Formula & Symmetry & System & Method & Remark & Result \\
\hline
O-site N dopant in a-InGaZnO4 & - & site: O, original neighbors: Ga 1.88 Å, Ga 1.96 Å, Zn 2.08 Å, In 2.28 Å & HSE06 (relaxed in HSE06) & a learned potential made the glass; not checked against measurements, and a related check on crystals missed; one site in one model; includes a lasting rearrangement of the glass & transition level below conduction band (+1/0) 0.33 eV; transition level above valence band (+1/-1) 1.96 eV; transition level above valence band (+1/0) 2.35 eV \\
GeSi3 & P-4m2 & Te on Ge's site, an ordered alloy & DD-RSH-CAM & not converged with the cell's size; a less sure level; may be too deep; this method missed its lab check & transition level below conduction band (+1/0) 0.03 eV \\